Calculated properties

orthorhombic TlCl in Cmcm; a calculation of masses (PBEsol's bands fitted to HSE06's, with spin-orbit coupling); n-type Fermi surface complexity factor N_v*K* from HSE06 2.6; electron density-of-states effective mass (HSE06) 0.67 m0; effective mass m* of electrons along the axis of smallest mass from the HSE06 hybrid functional 0.34 m0; largest principal electron effective mass (HSE06) 0.38 m0; min[E_CB2(k) − E_CB1(k)] for k near the CBM (HSE06) 0.29 eV; assured electron complexity factor (HSE06) 2.1
Th3P4-type Th3Sb4, temperature: 600, bands: hse06, carriers: electrons, doping: 19; strained cells' stresses (r²SCAN); longitudinal elastic constant c_l (input to AMSET) 141 GPa
orthorhombic K2Li2Be3F10 in Fdd2; r²SCAN+rVV10; calculated smallest direct band-gap energy E_g,dir 7.88 eV
SrAl2 in Imma; r2SCAN; E_form -0.30 eV per atom